r2SCAN meta-GGA gives RhNi2Sc8 (C2/m) an average volume per atom of 20 Å³/atom. r2SCAN meta-GGA predicts that the (110) facet of GaPd2Mg2 (C2/c) has a workfunction of 3.6 eV.